[PBEsol on HSE06 geometries] zinc oxide (ZnO), Cu_Zn-Li_i complex, charge +1, spin 1/2, about C1 symmetry, nucleus: Cu with 4 O at 1.87 to 2.29 Å and 1 Li at 2.41 Å, part of the defect and with the most spin (remark: not checked against measurements): e²Qq/h for ⁶³Cu = 56.5 MHz
[PBEsol on HSE06 geometries] monoclinic HfO2, Y_Hf-Cu_i complex, charge -1, spin 1/2, about C1 symmetry, nucleus: Cu with 3 O at 1.94 to 2.19 Å and 4 Hf at 2.57 to 2.75 Å, part of the defect and with the most spin (remark: not checked against measurements; this charge is never the stable one): e²Qq/h for ⁶³Cu = -36.4 MHz